- clean Cu(111) surface after addition of 4.6 F/nm², recoil ejection of Cu from the surface, out-of-plane outward kick to Cu, recoil energy 5.57 eV, surface bonds 9 Cu-Cu and 1 Cu-F, 1.45 Å below the highest atom, 0.66 nm² cell, T 0 K, one MD run: r²SCAN molecular dynamics (remark: may be off, as the trajectory didn't conserve energy well) peak retarding force on the recoiling copper atom 1.97 eV/Å, height gained by the copper atom at the force maximum 0.75 Å, polar ejection angle θ as the Cu clears the surface 24 deg, E∥ of Cu as it clears the surface 0.10 eV, kinetic energy in the slab upon escape of the copper atom 0.56 eV, maximum slab-atom displacement d_max as the Cu clears the surface 0.26 Å